Simulation summary

| formula | space group | functional | enthalpy of formation [eV/atom] |
|---|---|---|---|
| CaH6IrK | F-43m, No. 216 | r2SCAN | -0.60 |